First-principles data

B3LYP-D4/C-PCM predicts that the intermediate in the aqueous cleavage of the Si-Si bond of SiF3-SiH2F (a cluster model of silicon) by HF (3 further explicit waters, etchant at 1 mol/L, associative path; at this point: adduct) has a d(Si–Si) for the bond to the leaving group of 2.360 Å, a new Si–O bond length of 1.988 Å and a new bond–leaving group bond angle of 178 degrees.
B3LYP-D4/C-PCM gives the third transition state in the aqueous cleavage of the Si-Si bond of SiF3-SiF3 (a cluster model of silicon) by water (3 further explicit waters, in pure water, associative path; at this point: Si-Si breaks) a d(Si–Si) for the bond to the leaving group of 3.264 Å and a magnitude of the unstable-mode frequency of 55 1/cm.
B3LYP-D4/C-PCM gives the first transition state in the aqueous oxidation of the Si-Si bond of SiH(OSiH3)(SiH3)-SiH3 (a cluster model of silicon's native oxide) by peracetic acid with HF (3 further explicit waters, etchant at 1 mol/L, its parts already together, multistep oxidation; at this point: Si-O forms and 3 H transfers) a d(Si–Si) for the bond to the leaving group of 2.353 Å, a magnitude of the unstable-mode frequency of 260 1/cm, a Si-O distance (forming bond) of 2.155 Å and an entering group–reaction centre–leaving group angle of 82 degrees.
B3LYP-D4/C-PCM predicts that the third transition state in the aqueous cleavage of the Si-Si bond of SiF3-Si(SiH3)2GeH3 (a cluster model of SiGe) by HF2⁻ (3 further explicit waters, etchant at 1 mol/L, associative path; at this point: Si-Si breaks) has a d(Si–Si) for the bond to the leaving group of 3.322 Å and a magnitude of the unstable-mode frequency of 37 1/cm.
B3LYP-D4/C-PCM predicts that the third transition state in the aqueous oxidation of the Si-Si bond of Si(OH)3-SiH2PH2 (a cluster model of phosphorus-doped silicon) by peracetic acid (3 further explicit waters, etchant at 1 mol/L, multistep oxidation; at this point: Si-O forms, Si-Si breaks, O-O breaks and H transfer) has a d(Si–Si) for the bond to the leaving group of 2.426 Å and a magnitude of the unstable-mode frequency of 448 1/cm.
B3LYP-D4/C-PCM gives the second intermediate in the aqueous cleavage of the Si-Si bond of Si(NH2)3-SiH3 (a cluster model of silicon-rich nitride) by HF2⁻ (3 further explicit waters, etchant at 1 mol/L, associative path; at this point: adduct) a d(Si–Si) for the bond to the leaving group of 2.422 Å.
B3LYP-D4/C-PCM predicts that the third transition state in the aqueous cleavage of the Si-Si bond of SiH(SiH3)(OH)-SiH3 (a cluster model of silicon) by OH⁻ with N(CH3)4⁺ (3 further explicit waters, etchant at 1 mol/L, its parts already together, associative path; at this point: H transfer) has a d(Si–Si) for the bond to the leaving group of 4.131 Å and a magnitude of the unstable-mode frequency of 1046 1/cm.
B3LYP-D4/C-PCM predicts that the third intermediate in the aqueous cleavage of the Si-Si bond of SiH2-SiH2 in the ring SiH2(SiH2)5 (a cluster model of amorphous silicon) by F⁻ (3 further explicit waters, etchant at 1 mol/L, associative path; at this point: with the bond broken and a new group on the center) has a d(Si–Si) for the bond to the leaving group of 4.664 Å.
B3LYP-D4/C-PCM predicts that the intermediate in the aqueous cleavage of the Si-Si bond of SiH2-SiH2 in the ring SiH2(SiH2)5 (a cluster model of amorphous silicon) by HF (3 further explicit waters, etchant at 1 mol/L, associative path; at this point: adduct) has a d(Si–Si) for the bond to the leaving group of 2.352 Å, a new Si–F bond length of 1.897 Å and a new bond–leaving group bond angle of 90 degrees.
B3LYP-D4/C-PCM gives TS2 of the OH⁻-mediated Si-Si bond cleavage in water for the silicon model cluster SiH(SiH3)2-SiH3 (no further explicit waters, etchant at 1 mol/L, associative path; at this point: Si-Si breaks) a d(Si–Si) for the bond to the leaving group of 2.736 Å and a magnitude of the unstable-mode frequency of 103 1/cm.
B3LYP-D4/C-PCM gives the second intermediate in the aqueous oxidation of the Si-Si bond of Si(OH)-Si at a corner of a ten-atom cage cut from silicon and capped with H, as on a (111) face (a cluster model of silicon) by H2O2 with NH3 (3 further explicit waters, etchant at 1 mol/L, its parts already together, multistep oxidation; at this point: with the bond broken and a new group on the center) a d(Si–Si) for the bond to the leaving group of 3.415 Å.
B3LYP-D4/C-PCM predicts that TS1 for HF2⁻-induced cleavage of the Si-Si bond of the Si cluster model Si(SiH3)(OH)2-SiH3 in water (no further explicit waters, etchant at 1 mol/L, associative path; at this point: Si-F forms) has a d(Si–Si) for the bond to the leaving group of 2.356 Å, a magnitude of the unstable-mode frequency of 63 1/cm, a Si-F distance (forming bond) of 2.016 Å and an entering group–reaction centre–leaving group angle of 80 degrees.
B3LYP-D4/C-PCM predicts that the first transition state in the aqueous cleavage of the Si-Si bond of SiH2-Si on an edge of a ten-atom cage cut from silicon and capped with H, as on a (100) face (a cluster model of silicon) by NH2O⁻ (3 further explicit waters, etchant at 1 mol/L, associative path; at this point: Si-O forms) has a d(Si–Si) for the bond to the leaving group of 2.338 Å, a magnitude of the unstable-mode frequency of 69 1/cm, a Si-O distance (forming bond) of 2.451 Å and an entering group–reaction centre–leaving group angle of 83 degrees.
B3LYP-D4/C-PCM gives the second reaction intermediate of aqueous-phase cleavage of SiH(SiH3)F-SiH3, a silicon cluster model, at the Si-Si bond by the NH2O⁻ anion (3 further explicit waters, etchant at 1 mol/L, associative path; at this point: with the bond broken and a new group on the center) a d(Si–Si) for the bond to the leaving group of 3.252 Å, a new Si–O bond length of 1.678 Å and a new bond–leaving group bond angle of 91 degrees.
B3LYP-D4/C-PCM gives aqueous Si(OH)3-SiH2PH2 (before any attack on the bond shown by the dash) a d(Si–Si) for the bond to the leaving group of 2.340 Å.
B3LYP-D4/C-PCM gives the first transition state in the aqueous oxidation of the Si-Si bond of SiH2-Si on an edge of a ten-atom cage cut from silicon and capped with H, as on a (100) face (a cluster model of silicon) by peracetic acid with HF (3 further explicit waters, etchant at 1 mol/L, its parts already together, multistep oxidation; at this point: Si-O forms) a d(Si–Si) for the bond to the leaving group of 2.347 Å, a magnitude of the unstable-mode frequency of 84 1/cm, a Si-O distance (forming bond) of 2.432 Å and an entering group–reaction centre–leaving group angle of 78 degrees.